DFT results

formula & case & method & remark & top-minus-bottom electron barrier asymmetry at D = 0, expressed as a voltage [V] \\
\hline
ferroelectric Pca2_1 Hf$_{0.5}$Zr$_{0.5}$O$_{2}$(001) film sandwiched between W(110) electrodes under short-circuit conditions & 8 cation planes thick, ordered alloy, bcc W strained to fit the film, abrupt single-domain model, polarization counted from cubic fluorite, with Ti in place of all the outermost cations at its top interface & RPBE on r²SCAN+rVV10 geometries & not checked against measurements; such voltages were far off in lab checks, mostly with the wrong sign & 0.15 \\
ferroelectric Pca2_1 ZrO$_{2}$(001) film sandwiched between Mo(110) electrodes under short-circuit conditions & 8 cation planes thick, bcc Mo strained to fit the film, abrupt single-domain model, polarization counted from cubic fluorite, with 1/2 F added for each outermost cation at its top interface & RPBE on r²SCAN+rVV10 geometries & not checked against measurements; such voltages were far off in lab checks, mostly with the wrong sign & 0.08 \\